{"formula": "ZnPd5As", "sg": "P4/mmm", "xc": "HSE06", "heat of formation [eV atom⁻¹]": -0.59}
{"formula": "Hf₃Se₄Te₂", "sg": "No. 12", "xc": "optPBE-vdW", "heat of formation [eV atom⁻¹]": -1.19}
{"formula": "TaNbSi₂P₂", "sg": "No. 99", "xc": "AM05", "heat of formation [eV atom⁻¹]": -0.77}
{"formula": "RbCo₂P₂", "sg": "No. 139", "xc": "RPA@r2SCAN", "remark": "doubtful: it includes the strain energy of another functional's geometry", "heat of formation [eV atom⁻¹]": -0.49}
{"formula": "SbF₃", "sg": "No. 63", "xc": "r2SCAN", "heat of formation [eV atom⁻¹]": -2.39, "experiment": "SbF3 (orthorhombic, Ama2): formation enthalpy = -915.5 kJ/mol, or -2.372 eV/atom (298 K)"}
{"formula": "Ba₂CaWO₆", "sg": "No. 12", "xc": "r2SCAN+rVV10", "heat of formation [eV atom⁻¹]": -3.14}
{"formula": "Cs₂Mg₂SnTe₄", "sg": "No. 12", "xc": "r2SCAN", "heat of formation [eV atom⁻¹]": -1.02}
{"formula": "InNbO₄", "sg": "No. 65", "xc": "RPA@r2SCAN", "heat of formation [eV atom⁻¹]": -2.38}
{"formula": "ZrTiZnGa", "sg": "No. 119", "xc": "r2SCAN+SOC", "heat of formation [eV atom⁻¹]": -0.41}
{"formula": "Y₂Ni₂Cu", "sg": "No. 71", "xc": "PET-OMat-S (machine-learned potential)", "heat of formation [eV atom⁻¹]": -0.40}
{"formula": "Sr₂AuCuAs₂", "sg": "No. 187", "xc": "BLYP", "heat of formation [eV atom⁻¹]": -0.91}
{"formula": "ScRhGa", "sg": "No. 187", "xc": "PBEsol", "heat of formation [eV atom⁻¹]": -0.81}
{"formula": "YTiIr2", "sg": "P4/mmm", "xc": "vdW-DF-cx", "heat of formation [eV atom⁻¹]": -0.83}
{"formula": "LaYSbTe", "sg": "No. 160", "xc": "rev-vdW-DF2", "heat of formation [eV atom⁻¹]": -1.40}
{"formula": "ScAs3Se6", "sg": "R3m", "xc": "r2SCAN+rVV10", "remark": "doubtful: it includes the strain energy of another functional's geometry", "heat of formation [eV atom⁻¹]": -0.55}
{"formula": "YPd₆Al", "sg": "No. 123", "xc": "MACE-MPA-0 (machine-learned potential)", "heat of formation [eV atom⁻¹]": -0.73}
{"formula": "BaMgTeSe", "sg": "No. 6", "xc": "PBEsol+D3(BJ)", "heat of formation [eV atom⁻¹]": -1.40}
{"formula": "Li3Au3HF5", "sg": "Cm", "xc": "r2SCAN+D3(BJ)", "remark": "doubtful: it includes the strain energy of another functional's geometry", "heat of formation [eV atom⁻¹]": -1.73}
{"formula": "LaYPtCu", "sg": "No. 38", "xc": "r2SCAN+SOC", "heat of formation [eV atom⁻¹]": -0.75}
{"formula": "Ag2CuGeTe4", "sg": "I-42m", "xc": "r2SCAN", "heat of formation [eV atom⁻¹]": -0.09}
{"formula": "MgGa₂Se₄", "sg": "No. 63", "xc": "r2SCAN", "heat of formation [eV atom⁻¹]": -0.68}
{"formula": "CaInAsO", "sg": "No. 186", "xc": "MS-PBEl", "heat of formation [eV atom⁻¹]": -1.42}
{"formula": "LuH2Br", "sg": "R-3m", "xc": "LDA", "heat of formation [eV atom⁻¹]": -1.29}
{"formula": "InAl2GaN2Sb2", "sg": "Pm", "xc": "MS0", "heat of formation [eV atom⁻¹]": -0.23}